Calculated properties

compound  symmetry  system  theory  remark  result
a-InGaZnO (In:Ga:Zn = 1:3:6)  -  O atom (bonded to 2 In and 2 Zn; 3.31 Å from the defect) at an O vacancy holding one H (charge +1; as H on metal; the missing O was bonded to 3 In and 1 Zn; nearest metals In at 2.2 Å, In at 2.5 Å, Zn at 2.5 Å, In at 2.5 Å and In at 3.0 Å)  DFT (r2SCAN)  such values missed their lab check; a learned potential made the glass  C_Q(¹⁷O) -2.67 MHz; asymmetry parameter of the nuclear quadrupole interaction 0.73
antipolar orthorhombic (Pbca) Hf0.5Zr0.5O2 with Al on 3.12% of the cation sites, Gd on 3.12% of the cation sites and compensating vacancies on 1.56% of the O sites  -  stress-free, one quasi-random Hf15Zr15AlGdO63 cell  r2SCAN+rVV10  -  average Bader charge of Al 2.59 e; average Bader charge of Hf 2.73 e; average Bader charge of Zr 2.68 e; average Bader charge of Gd 2.21 e; average Bader charge of O -1.36 e
amorphous ternary oxide containing indium and zinc in a mole ratio of 5 to 1  -  In atom (bonded to 6 O; 3.67 Å from the defect) at an O vacancy (charge +2; the missing O was bonded to 3 In; nearest metals In at 2.3 Å, In at 2.5 Å, In at 3.2 Å, In at 3.6 Å and In at 3.7 Å)  LAK on r2SCAN geometries  such values missed their lab check, which had only other elements; a learned potential made the glass; includes a lasting rearrangement of the glass  indium-115 quadrupolar coupling C_Q -274 MHz
SiH3SiH2SiH2 adsorbed on Si-terminated TaSi2(10-12) precovered with 3.9 N(CH3)2 per nm²  -  1.53 nm² cell  r2SCAN+rVV10//rev-vdW-DF2  the same calculation in rev-vdW-DF2 missed its lab check on clean surfaces; the surface itself rearranges; the layer rearranges into a higher form than its reference, and a lower one may exist; an adsorbed state may be short-lived  formation energy (reference species: SiH4(g), H2(g)) -0.43 eV; adsorption energy difference from the bare surface (positive if weaker) 1.31 eV
conversion of aqueous [Cr(C2H3O2)(H2O)5]²⁺ to [Cr(C2H3O2)2(H2O)4]⁺ by uptake of C2H3O2⁻ and loss of H2O  -  ligand, in any protonation state: acetate  ωB97M-V/C-PCM//B3LYP-D4 with no outer waters  the same calculation in ωB97M-V/SMD missed its lab check  log10 K_assoc at T = 25 °C 19.2
H3PO4 attack on a Ge(OH)3-OSiH3 cluster representing oxidized SiGe with Ge–O bond rupture in aqueous medium  -  with 2 extra explicit solvent waters and 1 molar etchant, a second alternative (associative) to the lowest-lying pathway found  PBE0-D3(BJ)/SMD//B3LYP-D4  this method missed its lab check  Gibbs free energy of activation ΔG‡ at 25 °C for the greatest climb from the reactants or any previously reached minimum 43.8 kJ/mol
diffusion of the interstitial H along the Σ13 (510)[001] symmetric tilt grain boundary in rock-salt TiN  -  -  RPBE  not checked against measurements; a path might leave an antisite behind  lowest activation energy for migration along the boundary minus that in the bulk 0.64 eV
the aqueous cleavage of the Si-O bond of Si(OH)2-O in the ring Si(OH)2O(SiH2O)3 (a cluster model of SiO2) by water (helped by NH3)  -  3 further explicit waters, etchant at 1 mol/L, associative path  PBE0-D3(BJ)/SMD//B3LYP-D4  this method missed its lab check; the change with temperature is unreliable  log10 k (Eyring, per bond, k in s⁻¹, 80 °C, 1 M etchant) 1.6
short-circuited Ir(001)/PbZr0.5Ti0.5O3(001)/Ir(001) capacitor with a tetragonal P4mm film  -  16 cation planes thick, ending in (Zr,Ti)O2 below and PbO above, ordered alloy, fcc Ir strained to fit the film, abrupt single-domain model, polarized toward the top interface, planes counted from the interface that the polarization points away from  r2SCAN+rVV10  not checked against measurements  average atoms-in-molecules (AIM) charge per cation in cation layer 13 2.45 e; average atoms-in-molecules (AIM) charge per cation in cation layer 14 1.40 e; average atoms-in-molecules (AIM) charge per cation in cation layer 15 2.46 e; average atoms-in-molecules (AIM) charge per cation in cation layer 16 1.06 e
wurtzite GaN  P63mc  B on Ga's site next to interstitial F, charge 0, C1 but nearly Cs symmetry, local vibrational mode: the 2nd highest of 7  DFT (r2SCAN)  -  proportion of the vibrational mode's kinetic energy carried by an N neighbour 1.62 Å away from the B of the defect (greater share of 2 such neighbours) 0.27; fraction of the mode's kinetic energy localized on the defect's F atom 0.22; fraction of the mode's kinetic energy on an N atom 1.62 Å from the defect's B (smaller fraction of 2 such atoms) 0.17; fractional contribution to the kinetic energy of the mode from one nitrogen atom located 1.63 Å from the defect boron 0.16; fraction of the mode's kinetic energy localized on the defect's B atom 0.08; fractional contribution to the kinetic energy of the mode from one nitrogen atom located 2.00 Å from the defect fluorine 0.04
free-standing α-Al2O3(0001) thin film (corundum, R-3c, 7 cation layers)  -  2×2 periodicity, unpassivated, Sc substituted for Al at 1 per 78 Å² cell in cation layer 2 from the surface, orientation indexed to a = 4.8 Å, b = 4.8 Å, c = 13.0 Å  r2SCAN+rVV10  not checked against measurements  solution energy (taking up bixbyite Sc2O3 and giving off corundum) 0.932 eV per Sc; E_vac offset change vs. undoped film (dopant-side face − far face) -0.11 eV
low-cristobalite SiO2(101) carrying 4.9 single (Q³) SiOH groups per 100 Å²  -  reaction O-Si(OEt)3* + O → O-Si(OEt)2(OCHMe)* + OH (hydrogen abstraction by a radical; following O-H* + Si(OEt)4 → O-Si(OEt)3* + EtOH; the grafted Si is bonded to one O of the surface), simulation cell of area 1.63 nm²  r2SCAN+rVV10  -  shift in the cell's dipole toward the vacuum after the step and purge of any gaseous product, referenced to the pre-step surface -0.07 e Å